Calculations on the Hf-Co-Pd-In compound HfCoPdIn (space group No. 131) with DFT (PBEsol) yield a density of 11.94 g/cm³ and a mean distance to the nearest neighbour of 2.747 Å.
Calculations on MnCrP2 (space group P63/mmc) with DFT (PBEsol) yield a density of 5.891 g/cm³, a mean distance to the nearest neighbour of 2.286 Å, a lattice constant a of 3.104 Å, a lattice constant c of 11.41 Å and a mean distance from the Cr site to its 6 nearest neighbours of 2.300 Å.